Calculated properties

When monoclinic Tl2Pb3PaSe6 (space group C2/m) is calculated with r2SCAN+rVV10, the average net Bader charge per Tl atom is 0.52 e, the average net Bader charge per Pb atom is 0.96 e, the average net Bader charge per Pa atom is 2.06 e and the average net Bader charge per Se atom is -1.00 e. When Rh2SnGe (space group P21/c) is calculated with r2SCAN meta-GGA, the ρλ figure of merit along the worst transport axis is 31.6 ×10⁻¹⁶ Ω m².